1. α-cristobalite SiO2(101) with 4.9 single silanols per nm², reaction O-HfI3* + H2O → O-HfI2(OH)* + HI (co-reactant's ligand exchange; following O-H* + HfI4 → O-HfI3* + HI; the grafted Hf is bonded to one O and one OH of the surface), 1.63 nm² cell: RPBE//r2SCAN+rVV10 (remark: r2SCAN+rVV10 missed its lab check on barriers) activation barrier, largest rise from a minimum to a saddle 1.10 eV, energy of the transition state above the separated reactants 0.32 eV, activation energy of the reverse step, largest rise from a minimum to a saddle 0.29 eV
2. zinc oxide, substitutional Na on the Zn site paired with substitutional N on the O site (Na<sub>Zn</sub>–N<sub>O</sub>), charge +4, C1 symmetry, atom: the defect's N, with 2 O, 1 Zn and 1 Na as neighbours: r2SCAN meta-GGA (remark: further local modes may be missing) on-site force constant along the stiffest axis (all other atoms fixed) 58.7 eV/Å², intermediate principal value of the onsite force-constant tensor Φ<sub>ii</sub> (all other atoms clamped) 52.4 eV/Å², self-force constant along the softest principal axis with the rest of the lattice frozen 4.68 eV/Å²
3. monoclinic (P21/c) HfO2 with S on 6.25% of the anion sites, stress-free, Hf32O60S4 cell: r2SCAN meta-GGA (remark: not checked against measurements) average high-frequency dielectric constant ε<sub>∞</sub> 4.99
4. Pt(c-CCHCHCHCH)* → Pt* + c-CCHCHCHCH* on Pt(111): harmonic transition-state theory on optB88-vdW//rev-vdW-DF2 (remark: the same calculation in rev-vdW-DF2 missed its lab check on barriers; an adsorbate's ring lies on the surface, and has nearly left its metal; the saddle has no imaginary mode on a rigid slab) 200 °C forward rate constant, log10(k/s⁻¹) 3.5, 300 °C forward rate constant, log10(k/s⁻¹) 5.2, 400 °C forward rate constant, log10(k/s⁻¹) 6.4
5. surface reaction Hf(NH<sub>3</sub>)I<sub>2</sub>_ads → HfI<sub>2</sub>_ads + NH<sub>3</sub>_ads at the Hf/N-terminated (100) surface of HfN: optB88-vdW//rev-vdW-DF2 (remark: the same calculation in rev-vdW-DF2 missed its lab check) forward activation barrier from the adsorbed reactant 0.64 eV
6. titanium disilicide [#63], Br interstitial (Br<sub>i</sub>), most stable site, Br takes a site of Si and pushes that atom out, Br next to 6 Ti and 7 Si, host Si displaced off the lattice sites: r2SCAN meta-GGA shortest bromine-titanium distance 2.63 Å, shortest bromine-silicon distance 2.78 Å, Br–vacancy distance (vacancy on the nearest ideal Si site) 0.09 Å
7. CH<sub>2</sub>CCH(ads) on the mixed Mo–Si termination of tetragonal MoSi<sub>2</sub>(110): rev-vdW-DF2 (remark: this method missed its lab check) formation energy (reference species: CH<sub>4</sub>(g), H<sub>2</sub>(g)) 2.64 eV
8. SiO<sub>2</sub> on 4H-SiC(0001) and (000-1), C atom (bonded to 3 Si at 1.79 to 1.80 Å; 2.0 Å from the defect's centre; 5.9 Å into the 4H-SiC from the interface at the C face (000-1) of 4H-SiC) at a Si vacancy (charge -2; spin moment 2 μB; 3.8 Å into the 4H-SiC from the interface at the C face (000-1) of 4H-SiC) in a stack: HSE06 hybrid DFT (remark: one small model of the interface) ground-state C partial charge from intrinsic atomic orbitals -1.14 e
9. cassiterite (tin dioxide), substitutional Sb on the Sn site paired with substitutional In on the Sn site (Sb<sub>Sn</sub>–In<sub>Sn</sub>), charge +1, spin 1/2, about Cs symmetry, nucleus: Sn with 6 O at 2.07 to 2.08 Å, 3.7 Å from the atom with the most spin: HSE06 hybrid DFT spin density integrated over the atom's Voronoi cell 0.000 electrons
10. aqueous-phase [Cu(H<sub>2</sub>O<sub>2</sub>)(O<sub>2</sub>)(H<sub>2</sub>O)<sub>4</sub>]+, octahedral, triplet, ligand bound by 1 O and 1 OH, protonated at O and coordinated O; ligand, in any protonation state: peroxide: B3LYP-D4/C-PCM with no outer waters (remark: a ligand is largely a radical, so the oxidation state is only formal) d(Cu–O_ligand) 1.979 Å, bond length from Cu to the ligand's OH 2.563 Å, shortest Cu–OH2 bond length 2.064 Å, maximum Cu–O distance to coordinated water 2.282 Å
11. unpassivated germanium (100) in the p(2×2) tilted-dimer structure, I atom (bonded to Hf) of intact adsorbed HfI4, coverage 0.78 per nm²: PBEsol ΔSCF on r2SCAN+rVV10 geometries (remark: its lab check passed, but had no case like this; less sure, as electrons probably drifted into a level that the hole pulls down; a charge-transfer final state, so the main line may lie higher) I 3d5/2 core ionization energy (relative to the vacuum level of the surface with no adsorbate, calibrated using one experimental peak) 624.51 eV
12. aniline adsorbed on bare ZrN(100), coverage 0.73 per nm², intact: vdW-DF2 shortest N-Zr bond length between adsorbate and surface 2.58 Å
13. reaction Ru(CH<sub>3</sub>CH(CH<sub>2</sub>)CH<sub>3</sub>)F<sub>4</sub>* → Ru(CH<sub>3</sub>C(CH<sub>2</sub>)CH<sub>3</sub>)F<sub>4</sub>* + H* on Al/Ru-terminated RuAl(110): rev-vdW-DF2 (remark: this method missed its lab check) forward activation barrier from the adsorbed reactant 0.77 eV
14. Ga-doped Σ13 (431)[-111] symmetric tilt grain boundary in bcc Mo, one solute atom per 1.01 nm²: RPBE (remark: only its sign in r2SCAN was checked against measurements) Rice-Wang strengthening energy per solute atom (positive = strengthening, negative = embrittling), solute in its most stable site on either fracture surface -1.13 eV
15. monoclinic hafnium oxide, substitutional Co on the Hf site (Co<sub>Hf</sub>), charge -2, 3 unpaired electrons: DFT (PBEsol) distance between Co and its nearest O neighbour 2.04 Å, bond-stretching force constant k between Co and its nearest O neighbor 2.3 eV/Å², distance between Co and its 2nd closest neighboring O atom 2.06 Å, bond-stretching force constant between cobalt and its 2nd closest oxygen atom 2.4 eV/Å², 3rd shortest Co–O interatomic distance 2.12 Å, spring constant for stretching between cobalt and the 3rd closest oxygen atom 1.1 eV/Å²
16. isolated Nb atom on defective free-standing ML InSe (one V_Se, upper face): rev-vdW-DF2 on r2SCAN+rVV10 geometries (remark: not checked against measurements; the highest hop lies on one face, not in the crossing; assumes that the spin changes freely) penetration barrier through the sheet from the most stable site 1.46 eV
17. reactant adduct in the vapor-phase ligand-exchange step GaF<sub>3</sub> + GeH<sub>4</sub> → GaHF<sub>2</sub> + GeH<sub>3</sub>F, singlet: ωB97X-D3(BJ) Ga–F distance (bond broken in the reaction) 1.75 Å, MBO(Ga–F) for the bond broken during the reaction 0.96, Ge–H distance (bond broken in the reaction) 1.59 Å, MBO(Ge–H) for the bond broken during the reaction 0.73, separation of the gallium and hydrogen atoms between which the reaction forms a bond 1.89 Å, Mayer bond index of the Ga-H bond that the reaction creates 0.22
18. zirconium disilicide [#63], vacancy-mediated Mn diffusion, on Zr's site, paired with a vacancy of Zr, axes c < a < b: optB86b-vdW on r2SCAN geometries (remark: not checked against measurements) vacancy–solute binding energy, positive for attraction 0.09 eV
19. additional H atom in a-W<sub>2</sub>C, in one cell, at the most stable site, with nearby atoms W 2.04, W 2.05, W 2.12, W 2.12, W 2.18 Å away, without zero-point energy: RPBE on rescaled r2SCAN geometries (remark: not checked against measurements; a learned potential made the glass) solution energy per atom at the most stable site relative to H<sub>2</sub> gas 0.16 eV
20. V_O+H near the a-Al<sub>2</sub>O<sub>3</sub>/ZnO(11-20) interface, 0.5 Å into the ZnO from interface 1: r2SCAN meta-GGA (remark: one site in one model; not checked against measurements) binding energy of H (positive for bound) referenced to the H interstitial 5.5 Å deep in ZnO, E<sub>F</sub> at the conduction-band minimum of ZnO 1.53 eV
21. fourth transition state in the aqueous cleavage of the Si-O bond of Si(OH)F<sub>2</sub>-OSiH<sub>3</sub> (a cluster model of SiO<sub>2</sub>) by HF, 1 further explicit water, etchant at 1 mol/L, associative path; at this point: Si-O breaks: ωB97M-V/SMD//B3LYP-D4 (remark: a structure keeps a stray imaginary mode) WBI(Si–O_leaving) 0.14, IAO atomic charge at the Si centre 2.10 e, IAO charge on the leaving O -0.89 e
22. the reaction CH2C(CH2)NC* → CH2CCH2* + CN* on Ni/Si-terminated NiSi(111): rev-vdW-DF2 (remark: not checked against measurements) reaction energy relative to isolated adsorbed species, without coadsorbate interactions -0.40 eV
23. 2H-WS<sub>2</sub>:Te (P63/mmc, [Te] = 3.7×10²⁰ cm⁻³, 1% of S sites), bulk layered crystal, periodic array of neutral dopants, at the undoped r2SCAN+rVV10 lattice: r2SCAN+rVV10 (remark: not checked against measurements) mean Δa/a<sub>0</sub> (free cell) 0.201 %, c-axis lattice strain upon cell relaxation 0.421 %, in-plane lattice strain (⊥ c) on relaxing the cell 0.091 %, (Δa/a)/N<sub>dopant</sub> 5.46 Å3, theoretical band gap change due to dopant-induced lattice strain alone 0.021 eV
24. monoclinic gallium oxide, Ga vacancy paired with substitutional Ca on the Ga site (V<sub>Ga</sub>–Ca<sub>Ga</sub>), on the Ga site with 4 O neighbours at a mean 1.84 Å and the Ga site with 4 O neighbours at a mean 1.84 Å, net spin 3 μB at charge +3 and 4 μB at charge +2: HSE06 hybrid DFT (remark: it has rearranged away from the named sites; the same atoms are lower as another defect; the spin is unsure; one charge is never the lowest (negative U); one vibration describes it poorly; from an extrapolated curve; such values missed their lab check) Huang–Rhys S of the final charge state +3 after a vertical transition at the geometry of charge state +2 35, Huang–Rhys S of the final charge state +2 after a vertical transition at the geometry of charge state +3 150